1. orthorhombic WO(PO4) (#33), (010) facet, O2P-terminated, with O beneath: r2SCAN+U W magnetic moment (topmost sites, within atomic spheres) 0.00 μB
2. (10-2)-oriented monoclinic C4H6Mn2O6 surface (#14), H-terminated, with O beneath: r2SCAN+U+rVV10 Mn magnetic moment (topmost sites, within atomic spheres) 4.12 μB
3. Eu2Rh5B4 (Fmmm), (010) surface, ending in half a plane of Eu2Rh over 2 B: r²SCAN Eu magnetic moment (topmost sites, within atomic spheres) 6.88 μB
4. (110)-oriented orthorhombic Co3B surface (#62), CoB-terminated, with 4 Co beneath: r²SCAN Co magnetic moment (topmost sites, within atomic spheres) 1.81 μB
5. (101)-oriented β-TiFeH surface (#51), terminated by a half-occupied layer of Ti2H, with Fe beneath: r²SCAN Fe magnetic moment (topmost sites, within atomic spheres) 1.90 μB
6. (10-11)-oriented rhombohedral RbGdSe2 surface (#166), terminated by a half-occupied layer of Rb, with Se beneath: r2SCAN+rVV10 Gd magnetic moment (topmost sites, within atomic spheres) 6.98 μB
7. (10-1)-oriented monoclinic KMnHP3O10 surface (#15), terminated by O (out of PO), with P (out of PO) and 2 O beneath: r2SCAN+U Mn magnetic moment (topmost sites, within atomic spheres) 3.33 μB
8. (100)-oriented triclinic CaCrP2O7 surface (#2), O-terminated, with O, O and Ca beneath: r2SCAN+U Cr magnetic moment (topmost sites, within atomic spheres) 3.13 μB
9. (100)-oriented monoclinic K2Co(HPO3)2·2H2O surface (#12), H-terminated, with K beneath: r2SCAN+U Co magnetic moment (topmost sites, within atomic spheres) 2.62 μB
10. FeSn(PO4)2 (P21/m), (010) surface, ending in 2 O over FeSnP2O4: r2SCAN+U Fe magnetic moment (topmost sites, within atomic spheres) 3.37 μB
11. (0001)-oriented 2H-NbSe2 surface, Se-terminated, with Nb beneath: r2SCAN+rVV10 Nb magnetic moment (topmost sites, within atomic spheres) 0.56 μB
12. (111)-oriented B2 ZrCo surface (#221), terminated by a half-occupied layer of Zr, with Co beneath: r²SCAN Co magnetic moment (topmost sites, within atomic spheres) 1.12 μB
13. SrCaYRuO6 (Pc), (010) surface, ending in O over O and Ca: r²SCAN Ru magnetic moment (topmost sites, within atomic spheres) 1.37 μB
14. MnSO4 (Cmcm), (110) surface, ending in O over S and 2 O: r2SCAN+U Mn magnetic moment (topmost sites, within atomic spheres) 4.11 μB
15. (110)-oriented cubic Fe2CoGe surface (#216), Fe2CoGe-terminated, with Fe2CoGe beneath: r²SCAN Fe magnetic moment (topmost sites, within atomic spheres) 2.90 μB, Co magnetic moment (topmost sites, within atomic spheres) 1.59 μB
16. Ni8Ge (I4/mmm), (100) surface, ending in half a plane of Ni2Ge over 3 Ni: r²SCAN Ni magnetic moment (topmost sites, within atomic spheres) 0.76 μB